We ran HSE06 on K2Na2Mg3ZnP4 [Fmm2] and found that its V/N is 22.8 Å3/atom. We ran SG4 on Na₂Li₂ZrO₄ [C2/m] (remark: doubtful) and found that its hole effective mass (harmonic mean over directions) is 1.405 mₑ. We ran vdW-DF-cx on Mo₂CrMn₃ [R3̄m] (under biaxial strain of +1% in the (0001) plane) and found that its density of states within about 0.2 eV of the Fermi energy is 1.481 states/eV per atom, its energy difference ΔE with respect to the unstrained lattice is 3.771 meV atom⁻¹ and its direction-averaged in-plane stress σ_ip (positive for tension) is 4.662 GPa. When AgCuIn₂Te₄ [I4̄2m] (under biaxial strain of -2% in the (001) plane) is calculated with N12, the energy difference ΔE with respect to the unstrained lattice is 4.377 meV atom⁻¹ and the direction-averaged in-plane stress σ_ip (positive for tension) is -1.060 GPa. When TiPtNi₂ [Cmcm] is calculated with EAM (force field) (remark: without LO-TO splitting), the highest Γ-point phonon frequency is 315 1/cm. We ran LDA (VWN) on HfPtSe₃Te [P3m1] (under biaxial strain of -0.75% in the (0001) plane) and found that its density of states within about 0.2 eV of the Fermi energy is 0.161 states/eV per atom. When ZrSn₂S₅Se [P3m1] is calculated with MACE-MPA-0+D3(BJ) (machine-learned potential), the Voigt–Reuss–Hill shear modulus is 24.40 GPa, the Young's modulus (Voigt–Reuss–Hill average) is 58.53 GPa, the C11 is 134.8 GPa, the C12 is 39.29 GPa, the C13 is 7.00 GPa and the C33 is 23.29 GPa. We ran HSE06 on BeAu2Br4 [I-42m] and found that its calculated lowest direct bandgap is 2.287 eV and its hole effective mass (harmonic mean over directions) is 0.781 mₑ. We ran optPBE-vdW on Cd₅Sn₃Se₈ [R3̄m] (under biaxial strain of +3% in the (0001) plane) and found that its density of states within about 0.4 eV of the Fermi energy is 0.165 states/eV per atom, its energy difference ΔE with respect to the unstrained lattice is 10.77 meV atom⁻¹ and its direction-averaged in-plane stress σ_ip (positive for tension) is 2.283 GPa. When GaAl₃N₂P₂ [P3m1] is calculated with r2SCAN, the V/N is 15.3 Å3/atom. We ran N12 on B₃PAsSb [P3m1] and found that its V/N is 14.1 Å3/atom. When LaMn₂Ga₂ [I4/mmm] is calculated with r2SCAN (remark: not the ground state), the mass per unit volume is 6.258 g cm⁻³, the mean nearest-neighbour (NN) spacing is 2.744 Å, the unit-cell edge length a is 4.311 Å, the unit-cell parameter c is 11.09 Å and the avg. NN distance at the Mn site (4 neighbors) is 2.600 Å. When TiNi₂Si₂ [P4/mbm] is calculated with SOGGA11, the V/N is 13.2 Å3/atom. We ran r2SCAN on Nb5Ni [Cmmm] (+2% biaxial strain in the (001) plane) and found that its density of states within about 0.2 eV of the Fermi energy is 1.001 states/eV per atom, its energy difference ΔE with respect to the unstrained lattice is 10.91 meV atom⁻¹ and its direction-averaged in-plane stress σ_ip (positive for tension) is 4.937 GPa. When ZrSn₂S₃Se₃ [P3m1] (under biaxial strain of +1% in the (0001) plane) is calculated with r²SCAN+D3(BJ), the V/N is 24.9 Å3/atom. When NbRuN₂ [Pmc2₁] is calculated with HSE06, the density of states within about 0.2 eV of the Fermi energy is 0.251 states/eV per atom.